Calculated properties

Task: estimate the DFT-r2SCAN result for SrLaPt₈B₂ [P6/mmm].
Answer: enthalpy of formation -0.78 eV atom⁻¹

Task: estimate the DFT-r2SCAN result for Cs₂PbGeO₄ [Pmmn].
Answer: enthalpy of formation -1.69 eV atom⁻¹